{"formula": "Ni3Cu3Al2", "sg": "P-4m2", "case": "Pd substituting for Ni (site 2 of 3), 1 in 12", "xc": "GGA-PBEsol", "energy of substitution [eV]": -0.24}
{"formula": "SnSSe", "sg": "P3m1", "case": "Bi substituting for Sn (next to 6 S), 1 in 8", "xc": "LDA", "energy of substitution [eV]": 1.10}
{"formula": "trigonal Cs3Sb2Br9", "sg": "P-3m1", "case": "Sn substituting for Sb, 1 in 4", "xc": "r²SCAN", "energy of substitution [eV]": -0.12}
{"formula": "Al10MoW", "sg": "P312", "case": "Si substituting for Al (site 4 of 5), 1 in 30", "xc": "GGA-PBEsol", "remark": "doubtful: it includes the strain energy of another functional's geometry", "energy of substitution [eV]": 0.38}
{"formula": "AlIn3P4", "sg": "P-43m", "case": "Ge substituting for Al, 1 in 4", "xc": "PET-MAD-S 1.6+D3(BJ) (machine-learned potential)", "energy of substitution [eV]": 1.59}
{"formula": "AlGa3P4", "sg": "P-4m2", "case": "Si substituting for P (next to 4 Ga), 1 in 16", "xc": "rSCAN", "remark": "doubtful: it includes the strain energy of another functional's geometry", "energy of substitution [eV]": 2.08}
{"formula": "W2SSe3", "sg": "P3m1", "case": "Sb substituting for W (next to 3 S and 3 Se), 1 in 8", "xc": "r2SCAN+D3(BJ)", "energy of substitution [eV]": 4.74}
{"formula": "Tc2ThSi2", "sg": "I4/mmm", "case": "Ga substituting for Si, under +1.6% of biaxial strain in the (001) plane (on the ordered crystal's own axes), 1 in 10", "xc": "GGA-PBEsol", "energy of substitution [eV]": 1.27}
{"formula": "2H-zinc sulfide", "case": "As substituting for S, 1 in 18", "xc": "PET-OMAD-S (machine-learned potential)", "energy of substitution [eV]": 2.37}
{"formula": "Hg3Li", "sg": "P63/mmc", "case": "Ni substituting for Li, 1 in 6", "xc": "LDA", "energy of substitution [eV]": 2.03}
{"formula": "bcc molybdenum", "case": "Pb on a lattice site, 1 in 32", "xc": "PET-OMAD-S (machine-learned potential)", "energy of substitution [eV]": 2.27}
{"formula": "Ge5SiN8", "sg": "I-4", "case": "Sb substituting for Ge (site 2 of 2), 1 in 10", "xc": "GGA-PBEsol", "remark": "doubtful: it includes the strain energy of another functional's geometry", "energy of substitution [eV]": 3.97}
{"formula": "PbCdS2", "sg": "R-3m", "case": "In substituting for Pb, 1 in 7", "xc": "GGA-PBEsol", "remark": "doubtful", "energy of substitution [eV]": 0.41}
{"formula": "D019 Co3Mo", "sg": "P63/mmc", "case": "Fe substituting for Co, 1 in 18", "xc": "MACE-MPA-0 (machine-learned potential)", "energy of substitution [eV]": 0.24}
{"formula": "marcasite-type ruthenium diantimonide", "case": "Sn substituting for Sb, 1 in 16", "xc": "GGA-PBE", "remark": "doubtful: it includes the strain energy of another functional's geometry", "energy of substitution [eV]": 0.49}
{"formula": "BST50", "sg": "P4mm", "case": "Na substituting for Sr, 1 in 4", "xc": "GGA-PBE", "energy of substitution [eV]": 4.39}